DFT results

At the RPBE on r2SCAN geometries level, Mo_Ti substitutional defect in amorphous Ti47N33O20 (mean value over the sites sampled) (remark: not checked against measurements; a learned potential made the glass; sites were chosen for an easy hop of the host's atom) shows a binding energy to a neighbouring Ti vacancy (positive if they attract) of -0.18 eV.
According to r2SCAN, Na_Ti substitutional defect in amorphous TiSi (mean value over the sites sampled) (remark: not checked against measurements; a learned potential made the glass; sites were chosen for an easy hop of the host's atom) has a binding energy to a neighbouring Ti vacancy (positive if they attract) of 0.30 eV.
At the RPBE on r2SCAN geometries level, W_Ti substitutional defect in amorphous Ti47N33O20 (mean value over the sites sampled) (remark: not checked against measurements; a learned potential made the glass; sites were chosen for an easy hop of the host's atom) shows a binding energy to a neighbouring Ti vacancy (positive if they attract) of 0.06 eV.
At the r2SCAN level, Na_Ti substitutional defect in amorphous Ti42C17N41 (mean value over the sites sampled) (remark: not checked against measurements; a learned potential made the glass; only 2 sites gave a value; sites were chosen for an easy hop of the host's atom) shows a binding energy to a neighbouring Ti vacancy (positive if they attract) of 0.51 eV.
At the r2SCAN level, Si_Ti substitutional defect in amorphous Ti47N33O20 (mean value over the sites sampled) (remark: not checked against measurements; a learned potential made the glass; some hops differ from the host atom's; sites were chosen for an easy hop of the host's atom) shows a binding energy to a neighbouring Ti vacancy (positive if they attract) of 0.78 eV and an activation energy of the vacancy hop relative to Ti's own (barrier difference less binding) of -0.91 eV.
According to PBEsol on r2SCAN geometries, Ir on Ti's site in amorphous Ru50Ti50 (mean over sites) (remark: not checked against measurements; a learned potential made the glass; only 1 site gave a value; sites were chosen for an easy hop of the host's atom) has a binding energy to a neighbouring Ti vacancy (positive if they attract) of 0.04 eV and a barrier to hop into a neighbouring Ti vacancy of 1.48 eV.
According to r2SCAN, Rh_Ti substitutional defect in amorphous Ti35Al15N50 (mean value over the sites sampled) (remark: not checked against measurements; a learned potential made the glass; only 1 site gave a value; sites were chosen for an easy hop of the host's atom) has a binding energy to a neighbouring Ti vacancy (positive if they attract) of -0.53 eV and an activation energy of the vacancy hop relative to Ti's own (barrier difference less binding) of 0.83 eV.
According to RPBE on r2SCAN geometries, Hf_Ti substitutional defect in amorphous Ti42C17N41 (mean value over the sites sampled) (remark: not checked against measurements; a learned potential made the glass; some hops differ from the host atom's; sites were chosen for an easy hop of the host's atom) has a binding energy to a neighbouring Ti vacancy (positive if they attract) of 0.22 eV and an activation energy of the vacancy hop relative to Ti's own (barrier difference less binding) of -0.14 eV.
According to RPBE on r2SCAN geometries, Rh on Ti's site in amorphous Ti38B25N37 (mean over sites) (remark: not checked against measurements; a learned potential made the glass; some hops differ from the host atom's; sites were chosen for an easy hop of the host's atom) has a binding energy to a neighbouring Ti vacancy (positive if they attract) of -0.32 eV and an activation energy of the vacancy hop relative to Ti's own (barrier difference less binding) of 0.54 eV.
At the r2SCAN level, Ta_Ti substitutional defect in amorphous Ti42Si8N50 (mean value over the sites sampled) (remark: not checked against measurements; a learned potential made the glass; sites were chosen for an easy hop of the host's atom) shows a binding energy to a neighbouring Ti vacancy (positive if they attract) of 0.08 eV and a barrier to hop into a neighbouring Ti vacancy of 1.42 eV.
According to r2SCAN, W_Ti substitutional defect in amorphous TiN (mean value over the sites sampled) (remark: not checked against measurements; a learned potential made the glass; sites were chosen for an easy hop of the host's atom) has a binding energy to a neighbouring Ti vacancy (positive if they attract) of -0.04 eV.
At the r2SCAN level, Mo_Ti substitutional defect in amorphous TiB2 (mean value over the sites sampled) (remark: not checked against measurements; a learned potential made the glass; some hops differ from the host atom's; sites were chosen for an easy hop of the host's atom) shows a binding energy to a neighbouring Ti vacancy (positive if they attract) of 0.02 eV and an activation energy of the vacancy hop relative to Ti's own (barrier difference less binding) of 0.72 eV.
At the PBEsol on r2SCAN geometries level, Ru on Ti's site in amorphous Ti42C17N41 (mean over sites) (remark: not checked against measurements; a learned potential made the glass; sites were chosen for an easy hop of the host's atom) shows a binding energy to a neighbouring Ti vacancy (positive if they attract) of 0.17 eV, a barrier to hop into a neighbouring Ti vacancy of 1.44 eV and an activation energy of the vacancy hop relative to Ti's own (barrier difference less binding) of -0.11 eV.
According to PBEsol on r2SCAN geometries, Pd on Ti's site in amorphous TiN (mean over sites) (remark: not checked against measurements; a learned potential made the glass; sites were chosen for an easy hop of the host's atom) has a binding energy to a neighbouring Ti vacancy (positive if they attract) of -0.34 eV.
According to r2SCAN, Rh_Ti substitutional defect in amorphous TiB2 (mean value over the sites sampled) (remark: not checked against measurements; a learned potential made the glass; some hops differ from the host atom's; sites were chosen for an easy hop of the host's atom) has a binding energy to a neighbouring Ti vacancy (positive if they attract) of -0.01 eV and an activation energy of the vacancy hop relative to Ti's own (barrier difference less binding) of -0.41 eV.
According to r2SCAN, Ag_Ti substitutional defect in amorphous TiSi (mean value over the sites sampled) (remark: not checked against measurements; a learned potential made the glass; some hops differ from the host atom's; sites were chosen for an easy hop of the host's atom) has a binding energy to a neighbouring Ti vacancy (positive if they attract) of 0.09 eV.